Simulation summary

Q: What does harmonic transition-state theory on RPBE//rev-vdW-DF2 give for H transfer from adsorbed SiH$_{3}$ to the Ni/Si-terminated NiSi(010) surface (unit cell with b < a < c) to give SiH$_{2}$* and H*?
A: The common logarithm of the rate constant of the back reaction in s⁻¹ per site, at 300 °C and unit coverages is 3.4.

Task: estimate the DFT (PBEsol) result for interstitial nickel (Ni$_{\mathrm{i}}$) in Ga1 N1 (most stable configuration on the diffusion path) (remark: a rival form or path lies close; not checked against measurements).
Answer: ΔV$_{rel}$ (q = +2, E$_{F}$ = E$_{V}$) 10.5 Å^3 and charge-state +2 relaxation volume, Fermi level pinned to the conduction band edge 21.7 Å^3

Task: estimate the rev-vdW-DF2//r2SCAN+rVV10 result for the etch step *CuF + *F → CuF2(g) (the Cu is an adatom, and takes F from the terrace) on (100) surface of copper carrying 8.9 F per nm² on the terrace (1.01 nm² supercell) (remark: not checked against measurements).
Answer: ΔE$_{rxn}$ (to adsorbed products) -0.66 eV

Task: estimate the r2SCAN+rVV10 result for substitutional Y_Hf defect at the (110) 180° domain wall of Pca2_1 Hf$_{0.5}$Zr$_{0.5}$O$_{2}$ (with the tetragonal pattern reversed and the polar layers in register, cations ordered in planes that alternate along c, charge -1, defect at (0, 0, 0) of the non-polar parent's cell, one defect per 74 Å² of wall).
Answer: shortest bond length of Y at its most favourable position at the domain wall 2.17 angstrom, net Bader charge of Y at its preferred position at the wall 2.24 e, shortest bond length of Y in the energetically favored domain 2.16 angstrom and Q$_{B}$(Y), lower-energy domain 2.24 e